| Compound | Case | Theory | Wiberg bond order from Sn to the ligand's phosphoryl O | Lowest Sn–hydroxide bond order (Wiberg) | Maximum Sn–OH Wiberg bond index | Lowest Sn–O(H2O) WBI | WBI_max(Sn–OH₂) |
|---|---|---|---|---|---|---|---|
| aqueous [Sn(H2PO4)(OH)3(H2O)2] complex | octahedral, singlet, ligand bound by 1 phosphoryl O, protonated at phosphoryl O ×2; ligand, in any protonation state: phosphate | ωB97M-V/SMD//B3LYP-D4 with no outer waters | 0.45 | 0.57 | 0.66 | 0.30 | 0.31 |